Computed values

TS for the homogeneous vapor-phase exchange of ligands that converts MoO2F2 and SiH(CH3)3 into MoH(O)2F and SiF(CH3)3, on the singlet surface; ωB97X-D3(BJ); Mo-F distance (breaking bond): 2.06 Å; Mo-F Mayer bond order (breaking bond): 0.38; Si-H distance (breaking bond): 1.75 Å; Si-H Mayer bond order (breaking bond): 0.35; Mo-H distance (forming bond): 1.79 Å; Mo-H Mayer bond order (forming bond): 0.56